Computed values

Crystal; Symmetry; Case; Theory; Remark; Result
YTaAl; P4/nmm; -; PBEsol; -; "density of states within about 0.2 eV of the Fermi level 0.910 states/eV per atom; shear modulus (Hill average) 28.09 GPa; Young's modulus (Hill average) 76.11 GPa; elastic constant C11 107.3 GPa; elastic constant C12 100.7 GPa; elastic constant C13 57.44 GPa"
V6Mo; R-3; (11-20) facet, 16.7 Å film; PBEsol; -; work function 4.21 eV
Ge4Si11C; Pm; neutral Si monovacancy (V(Si)) (site 3 of 11), 32-atom cell; optB86b-vdW; -; density of states within about 0.4 eV of the Fermi level 0.106 states/eV per atom
FrKCl2; R-3m; (11-20) surface, 11.7 Å film; HSE06; -; ionization energy 6.37 eV
Y4HfRh5; P4/mmm; (110) facet, 4.7 Å film; r2SCAN; doubtful; density of states within about 0.2 eV of the Fermi level 0.651 states/eV per atom
SrMg2Zn2Ge2; R-3m; Au on the Zn site (Au(Zn)), 1 in 8; HSE12s; doubtful; density of states within about 0.4 eV of the Fermi level 0.185 states/eV per atom
TiIrSi; P31m; W on the Ti site (W(Ti)), 1 in 9; PBEsol; -; substitution energy 1.92 eV
InGa3N2As2; P3m1; -; PBEsol; -; lowest optical phonon at the zone centre (negative if imaginary) 29.42 cm⁻¹